Calculated properties

Formula	Space group	Functional	Remark	ω_max(Γ) [cm^-1]
cubic Pd3Al	Fm-3m	MEAM (force field)	without LO-TO splitting	239
FePtAl2	P4/mmm	r2SCAN	without LO-TO splitting	462
Mg4RuAu3	P4/mmm	PET-OMat-S (machine-learned potential)	without LO-TO splitting	283
triclinic C2H14F4O5TeZr	P-1	rVV10	without LO-TO splitting	3466